Calculated properties

Ni segregated at the Σ7 (321)[-111] symmetric tilt grain boundary in fcc Cu, solute swapped for a Cu atom 2.6 Å from the plane of the boundary, one per 0.96 nm² of boundary area by r2SCAN (remark: this method missed its lab check) => solute binding energy relative to a substitutional site in bulk Cu, negative if bound 0.04 eV